First-principles data

[r2SCAN meta-GGA] bixbyite In2O3 [Ia-3], C on O's site next to Ti on In's site, charge +1, on the In site with 6 O at 2.13 to 2.23 Å (remark: such values missed their lab check, which had only other elements): initial-state chemical shift of the indium 3d binding energy for one atom 4.1 Å from the centre of the defect, referenced to the perfect lattice = 0.49 eV
[r2SCAN meta-GGA] CuAu-I ordered InGaAs2 [P-4m2], Si on Ga's site next to a vacancy of As, In and Ga in alternate (001) planes (the real alloy is mostly random), charge 0 (remark: such values missed their lab check, which had only other elements; one k-point can split like atoms by about 0.3 eV): initial-state In 3d core-level shift (CLS) in binding energy vs. pristine bulk, mean over 2 atoms 2.7 Å from the defect centre = 0.26 eV, initial-state chemical shift of the gallium 2p binding energy for one atom 3.7 Å from the centre of the defect, referenced to the perfect lattice = 0.52 eV, initial-state Ga 2p core-level shift (CLS) in binding energy vs. pristine bulk, mean over 2 atoms 4.3 Å from the defect centre = 0.04 eV, indium 3d initial-state chemical shift in binding energy, referenced to the perfect lattice and averaged over the 2 atoms in the lower-valued of 2 distinct sets lying 4.3 Å from the centre of the defect = -0.03 eV, initial-state ΔEB(In 3d) w.r.t. perfect crystal (one atom at r = 4.3 Å from defect center, higher-valued of 2 site types at this r) = 0.14 eV, initial-state chemical shift of the gallium 2p binding energy for one atom 5.3 Å from the centre of the defect, referenced to the perfect lattice = -0.17 eV